Calculated properties

According to r2SCAN+rVV10, CCl3F (space group No. 61) has a formation energy relative to the convex hull of 20 meV/atom, an atomisation energy per atom of 3.23 eV per atom and a mass density of 2.15 g/cc.